DFT results

[RPBE ΔSCF on r2SCAN+rVV10 geometries] clean RuAl(110) slab, surface Al atom (bonded to 6 Ru and 3 Al, and to 2 C of the adsorbate; 0.3 Å below the adsorbate-free surface's top heavy atom) beside intact adsorbed NiCp2, coverage 1.00 per nm² (remark: its lab check passed, but had no case like this; partly dissociated, with a bond stretched by over 18%): Al 2p3/2 chemical shift referenced to the substrate's own Al 2p3/2 line = 0.28 eV
[RPBE ΔSCF on r2SCAN+rVV10 geometries] bare NiAl(110), surface Al atom (bonded to 6 Ni and 2 Al, and to 2 F and N of the adsorbate; 0.4 Å above the adsorbate-free surface's top heavy atom) beside reacted NF3 (split into N (on Al and Ni) and 3 × F (on Al)), coverage 1.08 per nm² (remark: its lab check passed, but had no case like this; other products may be lower): Al 2p3/2 chemical shift referenced to the substrate's own Al 2p3/2 line = 1.55 eV
[r2SCAN ΔSCF on r2SCAN+rVV10 geometries] clean (0001)-oriented α-Al2O3 surface, surface Al atom (bonded to 5 O; 1.5 Å below the adsorbate-free surface's top heavy atom) beside reacted SiMe3(OMe) (split into C3H9OSi (on Al and O) and CH3 (on Al)), coverage 0.73 per nm² (remark: its lab check passed, but had no case like this; other products may be lower): Al 2p3/2 chemical shift referenced to the substrate's own Al 2p3/2 line = 0.22 eV, Al 2p3/2 core-level shift excluding final-state screening, relative to the same line of the substrate = 0.10 eV, Al 2p3/2 core-level shift from the substrate line (final-state part only) = 0.12 eV
[r2SCAN ΔSCF on r2SCAN+rVV10 geometries] AlN(0001) surface with 3/4 of the topmost Al atoms terminated by NH2 and the remaining 1/4 by NH3, Al atom (bonded to O and 2 C, and to N of the surface) of intact adsorbed AlMe2(OiPr), coverage 1.00 per nm² (remark: its lab check passed, but had no case like this; the slab has an unscreened polarization field; the slab's own field lowers the top's lines by roughly 0.55 eV against the substrate's): Al 2p3/2 chemical shift referenced to the substrate's own Al 2p3/2 line = -0.72 eV, Al 2p3/2 core-level shift excluding final-state screening, relative to the same line of the substrate = -1.23 eV